Q: What does DFT-r2SCAN give for the point defect Sr_Zr in polar orthorhombic zirconium dioxide?
A: The Q_Bader(Sr), q = 0 is 1.59 e and the Q_Bader(Sr), q = -2 is 1.58 e.

Task: estimate the r²SCAN+rVV10 result for a top Sr atom (originally bonded to 7 F) carrying 1 OCH3 (the surface has 1 F fewer) on SrF2(111) slab (1.29 nm² cell).
Answer: q_Bader(Sr) 1.71 e, overall QTAIM (Bader) charge of the ligands -0.83 e, outward displacement of the Sr atom 0.00 Å, shortest Sr-surface bond distance, d_min 2.48 Å and remaining back-bond count of the Sr atom to the surface 6